Q: What does HSE06 give for Li4UF8 (Pnma)?
A: The calculated Eg^dir is 3.55 eV.

Q: What does HSE06 give for trigonal barium arsenide (Ba3As2) (P-3m1, No. 164)?
A: The calculated Eg^dir is 0.99 eV and the calculated Eg (with SOC) is 0.74 eV.